Computed values

Formula	Symmetry	Case	Functional	Remark	Result
Ag1 Br6 Cs2 Lu1	Fm-3m	V_{Cs}^{0} defect, 30-atom cell	DFT-PBEsol	-	calculated widest gap near the Fermi level 2.773 eV; calculated gap between filled and empty levels 0.000 eV
Se2 Y3	R-3m	(11-20) face, 7.8 Å film	DFT-PBEsol	-	work function 3.0 eV
Ga2 P1 Sb1	-	(010) slab, about 7 Å thick ({11-20} on the underlying hexagonal axes), with In for the outermost Ga	PBEsol+D3(BJ)	-	work function 4.3 eV
α-diplatinum silicide	-	Zn_{Pt} defect, 3.12% Zn	DFT-PBEsol	-	density of states within about 0.4 eV of the Fermi level 0.299 states/eV per atom
S1 Se5 Sn6	C2/m	-	PET-OMat-S (machine-learned potential)	-	bulk modulus 48 GPa
Mn1 Ni9 Pt2	P-3m1	(0001) face, 12.4 Å film	DFT-r2SCAN	-	density of states within about 0.2 eV of the Fermi level 0.694 states/eV per atom; spin polarisation near the Fermi level -67.31 %; largest spin moment on one atom 3.736 μB
Cu1 Ga4 Pt1	P4/mmm	(101) face, 13.5 Å film	WC	doubtful: it includes the strain energy of another functional's geometry	surface energy 1.1 J/m²
Sc5S6	C2/m	(010) surface, 10.9 Å film	DFT-PBEsol	-	calculated band gap 0.0 eV
Ge7 Se7 Sn1 Te1	Pmm2	Sn_{Ge}^{0} defect (site 4 of 5), 32-atom cell, from the pure elements	revTPSS	doubtful: it includes the strain energy of another functional's geometry	defect formation energy -0.2 eV
HfCuAl2	P4/mmm	Zr substituting for Hf, 1 in 8	DFT (LDA)	-	density of states within about 0.4 eV of the Fermi level 0.381 states/eV per atom
Cu5 Pt4	I4/mmm	(001) face, 7.6 Å film	DFT-PBEsol	-	density of states within about 0.2 eV of the Fermi level 0.948 states/eV per atom
Cd3SnSe4	P4/mmm	neutral Se-on-Cd antisite (site 1 of 2), 32-atom cell	DFT-r2SCAN	-	mean outward shift of the defect site's first shell of neighbours 0.027 Å; largest shift of a host atom 0.342 Å